WO2(TeO3) (No. 5) by r2SCAN+D4 -> density ρ 6.84 g cm⁻³, formation energy ΔE_cp relative to the most competing phases 31 meV atom⁻¹
Li2FeO3 (No. 12) by r2SCAN+U -> density ρ 3.84 g cm⁻³, formation energy ΔE_cp relative to the most competing phases 8 meV atom⁻¹
Ba2TaMoO6 (No. 166) by r²SCAN -> density ρ 7.79 g cm⁻³, formation energy ΔE_cp relative to the most competing phases 8 meV atom⁻¹, cohesive energy (E_coh) 6.44 eV atom⁻¹
half-Heusler titanium cobalt antimonide (No. 216) by r²SCAN -> density ρ 7.57 g cm⁻³, formation energy ΔE_cp relative to the most competing phases -280 meV atom⁻¹, cohesive energy (E_coh) 4.64 eV atom⁻¹